{"compound": "(010)-oriented YF3 surface", "system": "ligand transfer F* + TiCl4 → Cl* + TiFCl3, which hands Cl to a top Y atom (originally bonded to 8 F), 1.66 nm² supercell", "method": "ωB97M-V//r2SCAN+rVV10", "remark": "not checked against measurements", "reactant adsorption energy before reaction (negative means binding) [eV]": -1.06, "energy of the separated products relative to the separated reactants [eV]": -0.16, "E(adsorbed products) − E(separated reactants) [eV]": -1.24, "energy to desorb the gaseous product [eV]": 1.08}
{"compound": "(100)-oriented LiF surface", "system": "ligand transfer F* + Zn(C2H5)2 → C2H5* + ZnF(C2H5), which hands C2H5 to a top Li atom (originally bonded to 5 F), 1.18 nm² supercell", "method": "RPBE//r2SCAN+rVV10", "remark": "not checked against measurements", "reactant adsorption energy before reaction (negative means binding) [eV]": 0.41, "energy of the separated products relative to the separated reactants [eV]": 2.66}
{"compound": "clean (110) surface of Cu", "system": "reaction SiH2Cl2 → SiH2Cl* + Cl* (dissociative adsorption), 1.08 nm² supercell", "method": "rev-vdW-DF2//r2SCAN+rVV10", "remark": "not checked against measurements", "reactant adsorption energy (negative if bound) [eV]": -0.76, "reaction energy at the most stable site found, from separated reactants to product [eV]": -1.49}
{"compound": "α-cristobalite SiO2(101) with 4.9 Si-H per nm²", "system": "etch step (*O)3SiH + H2O(g) → (*O)2SiH(OH) + *OH (H2O breaking the Si-O back bond), 1.63 nm² cell", "method": "HSE06-D3(BJ)//r2SCAN+rVV10 with a ωB97M-V cluster correction", "remark": "not checked against measurements", "E_ads of the reactant (negative if bound) [eV]": -0.22, "reaction energy from separated reactants to product [eV]": 0.51}